{"formula": "cubic Ag3NbS4 (silver niobium sulfide)", "sg": "#215", "xc": "r2SCAN+rVV10", "shear modulus [GPa]": 11.4, "Young's modulus [GPa]": 29.9, "Poisson ratio": 0.31, "density [g/cm³]": 4.21, "hydrostatic bulk modulus [GPa]": 26.8, "universal anisotropy index": 2.5}
{"formula": "tetragonal intermetallic Y2ZnIn", "sg": "#123", "xc": "r²SCAN", "reflectance (450 nm) [%]": 56, "reflectance (550 nm) [%]": 55, "reflectance (633 nm) [%]": 56, "reflectance (650 nm) [%]": 57}
{"formula": "monoclinic NiGa2MoO6 (nickel gallium molybdenum oxide)", "sg": "#15", "xc": "r2SCAN+U", "energy above hull [meV/atom]": 62, "density [g/cm³]": 5.77}
{"formula": "monoclinic Sc2Zr3Si4 (scandium zirconium silicide)", "sg": "#14", "xc": "r²SCAN", "volume [Å³/atom]": 19.0}